DFT results

r2SCAN predicts that Co6SiGe3 in Cm ([001] axis strained uniaxially by -1.2%) has a strain energy Es of 1.466 meV atom⁻¹ and a uniaxial stress (tension positive) of -3.153 GPa.
r2SCAN gives Mg2RhCuO6 in R3 ([11-20] axis strained uniaxially by +2%) a strain energy Es of 2.359 meV atom⁻¹ and a uniaxial stress (tension positive) of 3.919 GPa.
PBEsol gives hexagonal La2O3 in P-3m1 ([0001]–[1-100] shear strain: +3.6%) a strain energy Es of 4.252 meV atom⁻¹ and a shear stress τ of 2.387 GPa.
N12 predicts that InGa4P3Sb2 in Imm2 (+1.6% uniaxial strain along [001], other dimensions held) has a strain energy Es of 1.763 meV atom⁻¹ and a uniaxial stress (tension positive) of 1.628 GPa.